crystal	symmetry	method	density ρ [g/cm³]	signed distance to the hull of all other phases (positive above) [meV per atom]	cohesive energy of the solid [eV/atom]	DOS at E_F [per eV per atom]
MnTlAs	P4/nmm	r²SCAN	7.54	-11	3.04	0.06
HfPtZnGa₄	P4/mmm	r²SCAN	10.11	46	4.02	0.31